adsorbed Al3 cluster on an α-cristobalite SiO2(101) slab with areal densities of 2.4 nm⁻² for OSi(CH3)3 and 2.4 nm⁻² for OH, energetically preferred 3D or upright adsorption geometry by r2SCAN+rVV10 (remark: may include a change of the surface itself; an atom lies within the surface) => shortest Al-Al distance within the cluster 2.45 Å, shortest distance to a surface O atom 2.00 Å, net Bader charge on the cluster 0.23 e, net Hirshfeld spin moment on the cluster 0.8 μB, adhesion energy against the free cluster frozen in this shape (positive if bound) 0.67 eV